First-principles data

With PBEsol on rescaled r2SCAN geometries, we obtain for the bound Cl–vacancy pair, with the vacancy on the Si site, in zirconium disilicide (space group Cmcm) (the lowest of the inequivalent Si sites, Cl next to 10 Si and 4 Zr) (remark: not checked against measurements; includes the vacancy's move to another kind of site) a ZPE-uncorrected E_bind(Cl_i–vacancy) with attraction taken as positive of 3.80 eV and a Cl–vacancy binding energy (relative to interstitial Cl, positive for attraction, with r2SCAN ZPE correction) of 3.81 eV.
With PBEsol on rescaled r2SCAN geometries, we obtain for the bound Cl–vacancy pair, with the vacancy on the Al site, in TiAlN2 (space group I41/amd) (Cl next to 6 N and 3 Ti and 1 Al, one Ti atom moved from its own site to a site of Al) (remark: not checked against measurements; the small cell strains the interstitial, raising its energy; the lone vacancy reconstructs, with one Ti atom moved from its own site to a site of Al) a ZPE-uncorrected E_bind(Cl_i–vacancy) with attraction taken as positive of 1.71 eV and a Cl–vacancy binding energy (relative to interstitial Cl, positive for attraction, with r2SCAN ZPE correction) of 1.71 eV.